Calculated properties

rev-vdW-DF2 gives the decomposition of SiHCl* into SiH* and Cl* over Si/Ti-terminated TiSi$_{2}$(131) in the C54 phase (lattice constants ordered a < b < c) (remark: the saddle has no imaginary mode on a rigid slab) a Si-Cl bond length in the transition state (breaking bond) of 2.35 Å, a net Bader charge of the adsorbate at the transition state of -0.62 e and a zero-point energy correction to the forward activation energy of -0.01 eV.